Calculated properties

Crystal	Space group	Method	Absorption of a small sphere in water (400 to 700 nm) [μm²/μm³]	Absorption of a small sphere in water (700 to 1350 nm) [μm²/μm³]
Al3AuGa4Sr2	No. 115	DFT-r2SCAN	12	5.7
Pd2Ti3Zr	No. 99	DFT-r2SCAN	15	3.7
Nb4W5Mo	P4/mmm	DFT-r2SCAN	12	4.1
AgCuPd4	No. 123	DFT-r2SCAN	20	4.2